Calculated properties

Within r²SCAN, GaInNAs (R3m, no. 160) is found to have a mean atomic volume of 19.1 A^3/atom.
The (001) surface plane of orthorhombic NaO4Cl (Cmcm, no. 63) (14.2 Å film) was studied in HSE06@PBE, where its calculated band gap equals 7.57 eV.
Within GGA-PBEsol, Ti2GeO6 (C2, no. 5) is found to have a ΔHf of -2.59 eV per atom.
Within GGA-PBEsol, Hf3C2N (I4/mmm) is found to have a ΔHf of -1.40 eV per atom.
Within HSE06@PBE, a sheet of Hg3AsSe3SI (P63mc, no. 186) (1 layer) is found to have a calculated band gap of 2.69 eV.
ZrNa4CO6 (C2, no. 5) was studied in DFT-LDA, where its calculated band gap equals 3.25 eV.
Within SCAN, a substitutional Cd dopant in alpha-aluminium (3.7% Cd) (remark: doubtful: the k-mesh, or the interpolation on it, may be too coarse) is found to have a near-Fermi-level density of states (DOS, window half-width ≈ 0.4 eV) of 0.384 states/eV per atom.
Within PBEsol+D3, the (11-20) surface of Al2NP (P3m1) (8.7 Å film) is found to have a calculated minimum direct band gap of 1.034 eV.
A sheet of Ga2InAl5Se8 was studied in PBE+D3(BJ), where its calculated band gap equals 2.05 eV.
The (010) surface plane of M'-type lutetium orthotantalate (10.8 Å film) was studied in GGA-PBE, where its VBM depth below vacuum equals 7.73 eV.
The (010) surface plane of NiPtSi2 (Pmc21, no. 26) (11.7 Å film) was studied in GGA-PBE, where its near-Fermi-level density of states (DOS, window half-width ≈ 0.2 eV) equals 0.506 states/eV per atom.
Within GGA-PBEsol, S incorporated on the P sublattice (next to 2 Al and 2 Ga) in Al4Ga4P3As5 (Pm, no. 6) (1 in 6) is found to have a ΔE_sub of 0.19 eV.